Formula	Symmetry	Case	Functional	Result
monoclinic As₂Se₃	P2₁/c, No. 14	H at the Se position (H_Se), Wyckoff position 4e, coordinated by 2 As at 2.41 Å on average	r²SCAN+rVV10	nearest-neighbour H–As distance, charge state +1 1.54 Å; H displacement from the ideal lattice site, charge state +1 0.84 Å; nearest-neighbour H–As distance, charge state 0 1.55 Å; H displacement from the ideal lattice site, charge state 0 0.92 Å; nearest-neighbour H–As distance, charge state -1 1.53 Å; H displacement from the ideal lattice site, charge state -1 1.22 Å
GeAsSe	Pnna	interstitial H	HSE06	nearest-neighbour H–As distance, charge state +1 1.51 Å; nearest-neighbour H–As distance, charge state -1 1.56 Å
InAs	-	H at an interstitial site (Hᵢ)	HSE06	nearest-neighbour H–As distance, charge state +1 1.50 Å